Calculated properties

Calculations on the vacancy-Ti pair (VLa–TiLa) in A-type lanthanum oxide (in the lowest form on its migration path) with hybrid DFT (HSE06) (remark: not checked against measurements) yield a relaxation volume (charge -2, Fermi level at the valence band top) of 1.2 Å³ and a relaxation volume (charge -2, Fermi level at the conduction band bottom) of -0.5 Å³.
With DFT (r2SCAN), we obtain for C-site Ba (BaC) in 4H-silicon carbide (P6_3mc, hexagonal) (on the 2b site with 4 Si neighbours at a mean 1.88 Å) a Bader charge of the Ba atom (defect charge +5) of 1.29 e, a Bader charge of the Ba atom (defect charge +3) of 1.29 e, a Bader charge of the Ba atom (defect charge +2) of 1.27 e, a Bader charge of the Ba atom (defect charge 0) of 1.24 e, a Bader charge of the Ba atom (defect charge -1) of 1.21 e and a Bader charge of the Ba atom (defect charge -2) of 1.20 e.
Calculations on La-doped wurtzite Al0.75Sc0.25N with La on 2.08% of cation sites (stress-free, one quasi-random Al35Sc12LaN48 cell, single domain) with r2SCAN+rVV10 (remark: not checked against measurements) yield a piezoelectric constant e33 of 2.22 C/m², a piezoelectric constant e31 of -0.70 C/m², a piezoelectric constant e15 of -0.34 C/m² and a piezoelectric constant e31,f of a clamped film of -1.83 C/m².
Calculations on Be on Si's site in beta-Si3N4 (P63/m) (charge -2, no free-carrier scattering, 1e20 defects/cm³) with r2SCAN + T-matrix and Boltzmann transport (remark: this method missed its lab check on dopants that give free carriers; the change in the bonds probably reaches beyond the atoms calculated; this method makes the pure crystal's conductivity far too high) yield a mean phonon-defect scattering rate from the mass change alone (2 THz) of 0.056 ns⁻¹, a mean phonon-defect scattering rate from the mass change alone (3 THz) of 0.36 ns⁻¹, a mean phonon-defect scattering rate from the mass change alone (4 THz) of 0.86 ns⁻¹, a mean phonon-defect scattering rate from the mass change alone (6 THz) of 4.5 ns⁻¹, a mean phonon-defect scattering rate from the mass change alone (8 THz) of 14 ns⁻¹ and a mean phonon-defect scattering rate from the mass change alone (12 THz) of 25 ns⁻¹.
Calculations on the reaction GeH4(g) → GeH3* + H* (dissociative adsorption) at the two atoms of one dimer (bare Si and bare Si) on clean Si(001)-2×1 (2.36 nm² cell) with transition-state theory on RPBE//r2SCAN+rVV10 (remark: r2SCAN+rVV10 missed its lab check on barriers) yield a log10 of the rate of crossing the barrier in s⁻¹ (from the gas at 1 Torr, per free site, 400 °C) of 0.1, a log10 of the rate of crossing the barrier in s⁻¹ (from the gas at 1 Torr, per free site, 600 °C) of 0.8, a log10 of the rate of crossing the barrier in s⁻¹ (from the gas at 1 Torr, per free site, 800 °C) of 1.3 and a log10 of the rate of crossing the barrier in s⁻¹ (from the gas at 1 Torr, per free site, 1000 °C) of 1.6.
Calculations on O-site Te (TeO) in β-gallium oxide (C2/m, monoclinic) (on the O site with 3 Ga neighbours at a mean 1.91 Å, net spin 1 μB at charge +1 and 0 μB at charge 0) with hybrid DFT (HSE06) (remark: one charge is never the lowest (negative U)) yield a mass-weighted displacement ΔQ between the charge states (+1/0) of 3.81 amu^½ Å and a largest displacement of an atom between the charge states (+1/0) of 0.27 Å.
With PBEsol on HSE06 geometries, we obtain for the C-B pair (CO–BSi) in low quartz (silica) (charge -1, spin 1, about C1 symmetry, nucleus: O with 1 B at 1.47 Å and 1 Si at 1.58 Å, 2.48 Å from the atom with the most spin) an isotropic ¹⁷O hyperfine coupling a of -13.0 MHz, an axial ¹⁷O hyperfine coupling b (A∥ = a + 2b) of -4.24 MHz, a quadrupole coupling eQVzz/h of ¹⁷O of -5.66 MHz and a net spin on the atom (in its Voronoi cell) of 0.059 electrons.
With rev-vdW-DF2 on r2SCAN+rVV10 geometries, we obtain for the reaction Si-O + HF → Si-F + H-O of one molecule with one Si-O bond in organosilicate glass (SiCOH) with CH2 as a quarter of its bridges (modelled as Si32C16O48H32) (at one 1.62 Å bond picked for a low transition state, with the attacked Si bonded to 3 O and 1 C, and the leaving O to 2 Si at an angle of 127° to the bond) (remark: not checked against measurements; the glass is a bond-switching model) an energy of the molecule beside the bond before it reacts (relative to the free gas and the empty glass) of -0.54 eV.
With ωB97M-V//ωB97X-D3(BJ), we obtain for the gas-phase dissociation Cu(CNMe)⁺ → Cu⁺ + CNMe (CNMe: methyl isocyanide) (remark: not checked against measurements) a dissociation energy at 0 K of 3.01 eV.
With DD-r2SCAN + one-dimensional multiphonon theory with HSE06 coupling, we obtain for a vacancy of In in InGaZnO4 (P2/m) (with its cations ordered, on the In site with 6 O neighbours at a mean 2.19 Å, net spin 1 μB at charge -2 and 0 μB at charge -3) (remark: such values missed their lab check badly, and real capture can be far faster) a direct multiphonon capture cross-section at 300 K (electron capture at charge -2) of 1.5e-19 cm².
Calculations on interstitial H near the interface of SiO2 on Si(001) under 1.5% biaxial compression (8.3 Å into the Si from interface 1, bonded to 2 Si at charge +1, bonded to 1 Si at charge -1) with HISS (remark: one site in one model; the same calculation in HSE06 missed its lab check) yield a transition level above valence band of Si (+1/-1) of 0.94 eV.
With ωB97M-V//ωB97X-D3(BJ), we obtain for gaseous Co(CO)(NO)(OH2) (name: aqua(carbonyl)(nitrosyl)cobalt) (remark: not checked against measurements; spin-contaminated) a vertical ionization energy of 6.92 eV, an adiabatic ionization energy of 6.58 eV, a vertical electron affinity of 0.19 eV and an adiabatic electron affinity (the anion is in loosely held pieces) of 1.12 eV.